Simulation summary

At the r2SCAN ΔSCF on r2SCAN+rVV10 geometries level, a Si atom (in SiH2; bonded to 2 H, and to 4 Cu of the surface) of reacted SiH2I2 (split into SiH2 (on Cu) and 2 × I (on Cu)) on clean Cu(100) (areal coverage of 0.99 per square nanometer) (remark: its lab check passed, but had no case like this; other products may be lower) shows a core-level Si 2p3/2 binding energy (from the Fermi level, calibrated to one measured line) of 99.04 eV.
At the PBEsol on HSE06 geometries level, a v_{Si}-N_{C} pair in 3C-SiC (F4̄3m) (3C polytype, charge -1, spin 1, about C3v symmetry, nucleus: Si with 4 C at 1.87 to 1.89 Å, 4.64 Å from the atom with the most spin, mean of 3 alike) shows a net spin on the atom (in its Voronoi cell) of 0.004 electrons.
According to HSE06, one N atom replacing one O atom in amorphous Ga-Zn oxide (Ga:Zn atomic ratio 1:2) (where the host O had one 1.77 Å bond to Ga and two bonds to Zn of 1.90 and 1.96 Å) (remark: a learned potential made the glass; not checked against measurements, and a related check on crystals missed; one site in one model) has a transition level above valence band (+1/-1) of 1.92 eV.
According to RPBE//r2SCAN+rVV10, initially bare InP(110), after adsorbing 10.9 Br per nm² (1.47 nm² cell) (remark: a rebuilt layer, which a real surface needn't reach; r2SCAN+rVV10 missed its lab check on level shifts) has a shift of the vacuum level from the unmodified surface (against the potential deep in the slab) of 1.27 eV.
At the TASK on r2SCAN+rVV10 geometries level, an orthorhombic (Pca2_1) Hf₀.₅Zr₀.₅O₂(001) ferroelectric capacitor with Mo(110) electrodes at zero bias (8 cation planes thick, ordered alloy, bcc Mo strained to fit the film, abrupt single-domain model, polarization counted from cubic fluorite, with Sr in place of all the outermost cations and 1 O removed for each outermost cation at its top interface, polarized away from the top interface) (remark: the same calculation in HSE06 missed its lab check) shows an electron barrier (interface that the polarization points away from) of 2.54 eV, an electron barrier (interface that the polarization points toward) of 1.82 eV, a hole barrier (interface that the polarization points away from) of 2.81 eV and a hole barrier (interface that the polarization points toward) of 3.52 eV.
At the rev-vdW-DF2 level, SiHCl* → SiH* + Cl* on the Si/Ti-terminated C54-TiSi₂(131) surface (lattice parameters a < b < c) (remark: not checked against measurements) shows a reaction energy (each species adsorbed separately) of -0.63 eV.
According to harmonic transition-state theory on rev-vdW-DF2, CH₂CHCH* → CHCHCH* + H* on the Ni-terminated δ-Ni₂Si(100) surface (b < a < c setting) with 15.3 Si/nm² preadsorbed (cell cross-section 1.05 nm^2) (remark: this method missed its lab check on clean surfaces' barriers; the surface itself rearranges) has a log10 of the forward rate constant in s⁻¹ (200 °C) of -1.8, a log10 of the forward rate constant in s⁻¹ (300 °C) of 1.0 and a log10 of the forward rate constant in s⁻¹ (400 °C) of 3.0.
According to r2SCAN on HSE06 geometries, a F_{O}-Ca_{Al} pair in α-Al₂O₃ (R3̄c) (charge +2, spin 1, about C1 symmetry, nucleus: Al with 6 O at 1.80 to 2.04 Å, 6.44 Å from the atom with the most spin) (remark: the isotropic part lacks core polarization) has an isotropic ²⁷Al hyperfine coupling a of -6.78 MHz and an axial ²⁷Al hyperfine coupling b (A∥ = a + 2b) of -0.32 MHz.
According to RPBE//rev-vdW-DF2, Co(CH₂CHCH₂)(CO)₃* → Co(CH₂CHCH₂)(CO)₂* + CO* over CoSi(100) terminated by Co and Si, CH₃ precoverage 5.1 nm⁻² (cell cross-section 1.56 nm^2) (remark: the clean surface's value is doubtful) has an energy of the transition state less that on the clean surface, both relative to the gas of 1.48 eV.
At the rev-vdW-DF2 level, the band of the rock of CH3 bonded to Si (the 3rd highest in wavenumber of 3 such; one mode per cell) at the reacting site after the step O-H* + SiMe3(NMe2) → O-SiMe3* + HNMe2 on hydroxylated monoclinic HfO2(001), with 7.6 bridging OH per nm² (1.1 nm² cell) (remark: such values missed their lab check in r2SCAN+rVV10; the product may have lower forms) shows a harmonic wavenumber of 658 cm-1.
According to RPBE//r2SCAN+rVV10, the reaction Y* + 3 F* + 2 H2(g) → Y vacancy + YH2F(g) + 2 HF(g) at a top Y atom (originally bonded to 3 O and 3 F) on fluorinated bixbyite Y₂O₃(111) with 3.1 F/nm² (1.94 nm^2 surface supercell) (remark: r2SCAN+rVV10 missed its lab check on which materials etch) has an overall reaction energy per atom removed of 10.75 eV.
According to ωB97M-V/SMD//B3LYP-D4, Si–Si bond rupture in aqueous medium with OH⁻ as the etching species (silicon represented by the cluster Si(SiH₃)F₂–SiH₃) (1 extra explicit H2O, 1 M etchant, associative mechanism) (remark: this method missed its lab check; with so few waters the separated reactants lie too high, so the etchant seems too reactive) has an electronic energy of the reactant complex relative to the separated reactants of -13.2 kJ/mol, an electronic energy of the intermediate relative to the separated reactants (adduct) of -140.7 kJ/mol, an electronic energy of the second transition state relative to the separated reactants (Si-Si breaks and H transfer) of -93.8 kJ/mol and an electronic energy of the product complex relative to the separated reactants of -253.7 kJ/mol.
According to PBE0-D3(BJ) on r2SCAN+rVV10 geometries, one CH4 molecule in amorphous GeS2 (at one cell's bottleneck, in a ring of 12 Ge and 12 S atoms, centred 2.61 Å from the nearest atom of the undisturbed glass, closest contact H to S 2.55 Å) (remark: not checked against measurements; a learned potential made the glass) has a barrier to permeation (highest point of the easiest path through the glass, relative to the free gas) of 0.21 eV and a barrier to diffusion (highest point of the easiest path through the glass, relative to the lowest site) of 0.58 eV.
According to TASK on r2SCAN geometries, Zn₂SnO₄ (P₄₁₂₂) with 3.12% of the Zn atoms replaced by W (7.7×10²⁰ cm⁻³) (r2SCAN cell dimensions of the dopant-free crystal, periodic neutral dopants on 6-coordinate sites with O ligands, local point group 2, spin-orbit effects excluded) (remark: the same calculation in HSE06 missed its lab check) has a rise of the absorption edge (undoped host with as many electrons in rigid bands) of 0.881 eV, an optical effective mass (undoped host with as many electrons in rigid bands) of 0.416 m_e and a unscreened plasma energy (undoped host with as many electrons in rigid bands) of 1.60 eV.
At the r2SCAN+rVV10 on r2SCAN geometries level, decohesion between adjacent (111) planes in InAs (F4̄3m) (cleavage between adjacent In and As planes spaced 2.65 Å apart) (remark: not checked against measurements; may depend on the slab's thickness) shows a rigid work of separation (both faces together, unrelaxed) of 2.41 J/m².
According to transition-state theory on r2SCAN+rVV10 with PBEsol's prefactor, an isolated Mo adatom at a close-packed step edge of V(110) (remark: this method missed its lab check on barriers; the adatom is metastable, as it's lower once it enters or rearranges the surface; the prefactor is assumed, and may be tenfold off; only a scale, as the barrier is under 3 kT) has a rate per path of descending the step by exchange (400 °C) of 1.3e+11 s⁻¹.